Calculated properties

gas-phase dissociative electron attachment e⁻ + GaMe(OMe)2 → Ga(OMe)2 + CH3⁻
functional: r2SCAN-D4//ωB97X-D3(BJ)
remark: not checked against measurements
E_th (thermochemical, 0 K): 3.08 eV

gas-phase dissociative ionization e⁻ + Si(CH2Ph)(OMe)3 → Si(OMe)3⁺ + CH2Ph + 2 e⁻
functional: ωB97M-V//ωB97X-D3(BJ)
remark: not checked against measurements
E_th (thermochemical, 0 K): 9.69 eV

gas-phase dissociative electron attachment e⁻ + AlH2(OtBu) → AlH(OtBu)⁻ + H
functional: ωB97M-V//ωB97X-D3(BJ)
remark: not checked against measurements
E_th (thermochemical, 0 K): 2.43 eV

the gas-phase dissociative electron attachment e⁻ + YH2(OH) → YH2 + OH⁻
functional: B2GP-PLYP-D3(BJ)//ωB97X-D3(BJ)
remark: not checked against measurements
E_th (thermochemical, 0 K): 3.90 eV

gas-phase ion-pair dissociation e⁻ + ZrF3Cl → ZrF2Cl⁺ + F⁻ + e⁻
functional: PBE0-D3(BJ)//ωB97X-D3(BJ)
remark: not checked against measurements
E_th (thermochemical, 0 K): 11.18 eV

the gas-phase ion-pair formation e⁻ + SiHFCl → SiFCl⁺ + H⁻ + e⁻
functional: PBE0-D3(BJ)//ωB97X-D3(BJ)
remark: not checked against measurements
E_th (thermochemical, 0 K): 11.32 eV

gas-phase dissociative ionization e⁻ + Se(NMe2)(OH) → Se(OH)⁺ + NMe2 + 2 e⁻
functional: B2GP-PLYP-D3(BJ)//ωB97X-D3(BJ)
remark: not checked against measurements
E_th (thermochemical, 0 K): 11.33 eV

gas-phase dissociative ionization e⁻ + SiCl(NMe2) → Si(NMe2)⁺ + Cl + 2 e⁻
functional: PBE0-D3(BJ)//ωB97X-D3(BJ)
remark: not checked against measurements
E_th (thermochemical, 0 K): 10.99 eV

gas-phase dissociative electron attachment e⁻ + ZrCl3(OiPr) → ZrCl3 + OiPr⁻
functional: B2GP-PLYP-D3(BJ)//ωB97X-D3(BJ)
remark: not checked against measurements
E_th (thermochemical, 0 K): 3.48 eV

gas-phase dissociative ionization e⁻ + Te(tBu) → Te + tBu⁺ + 2 e⁻
functional: PBE0-D3(BJ)//ωB97X-D3(BJ)
remark: not checked against measurements
E_th (thermochemical, 0 K): 8.69 eV

gas-phase ion-pair dissociation e⁻ + IrOF3 → IrF3⁺ + O⁻ + e⁻
functional: r2SCAN-D4//ωB97X-D3(BJ)
remark: not checked against measurements; includes a large, rough spin-orbit shift; a ground state's spin is unsure
E_th (thermochemical, 0 K): 13.57 eV

reaction BCl(AsH3)(g) + e⁻ → BCl⁻(g) + AsH3⁺(g) + e⁻
functional: CCSD(T)//ωB97X-D3(BJ)
remark: not checked against measurements; the neutral has a lower form
E_th (thermochemical, 0 K): 9.82 eV